Calculated properties

formula, symmetry, case, functional, remark, length of the most stretched Ru–Ru bond at 0% tensile strain [angstrom], length of the most stretched Ru–Ru bond at 1% tensile strain [angstrom], length of the most stretched Ru–Ru bond at 2.5% tensile strain [angstrom], length of the most stretched Ru–Ru bond at 5% tensile strain [angstrom], length of the most stretched Ru–Ru bond at 7.5% tensile strain [angstrom], length of the most stretched Ru–Ru bond at 8.8% tensile strain [angstrom]
Ru (ruthenium metal), P6_3/mmc, "ordered alloy formed by replacing 1 out of every 16 Ru atoms with Ag, neutral Ru15Ag supercell, space group P-6m2, uniaxial tension along [0001], all other stress components relaxed", r2SCAN, "run without spin, though a magnetic state lies lower at the highest stress", 2.651, 2.666, 2.690, 2.738, 2.816, 2.872